Compound  Space group  System  Functional  Remark  Result  observed
ZnMg5Se6  Cmmm  -  DFT-PBE  without LO-TO splitting  highest zone-center phonon frequency 211 cm-1  -
Sc2InAlO6  R3  -  WC  -  calculated band gap 3.86 eV  -
In2GaBSb4  Pm  -  DFT-r2SCAN  -  formation energy 0.08 eV/atom  -
MnSr2P2O8  C2/m  -  PBE+U  -  volume 15.2 Å³/atom  -
WO3  Pm-3m  +1.5% biaxial strain in the (110) plane  DFT-PBE  doubtful  hole mass (harmonic mean over directions) 1.728 m_e  -
CdI2  -  sheet, +3% biaxial strain in its plane  HSE06@PBE  -  calculated band gap 3.49 eV  -
cubic strontium disilicide  -  -  SevenNet-0 (machine-learned potential)  -  lowest optical phonon at the zone centre (negative if imaginary) 36.01 cm⁻¹  -
manganese arsenide  P6_3/mmc  P63/mmc before relaxation  DFT-PBE  -  net magnetic moment 1.24 μB/atom  saturation moment per atom = 1.7 μB (NiAs type, extrapolated to 0 K, magnetization)
WNb3O8  C2/m  -  DFT-PBEsol  -  density of states within about 0.4 eV of the Fermi level 0.445 states/eV per atom; shear modulus (Hill average) 111.8 GPa; Young's modulus (Hill average) 294.4 GPa; Poisson's ratio (Hill average) 0.316; longitudinal speed of sound in a polycrystal 7.642 km/s; transverse speed of sound in a polycrystal 3.962 km/s  -
MoSTe  R3m  at 2 GPa  HSE06@PBE  -  calculated band gap 0.60 eV  -
PdSb4  Ccce  -  rev-vdW-DF2  -  density of states within about 0.2 eV of the Fermi level 0.617 states/eV per atom  -
CdZnO2  R-3m  -  MACE-MPA-0 (machine-learned potential)  -  volume 11.8 Å³/atom  -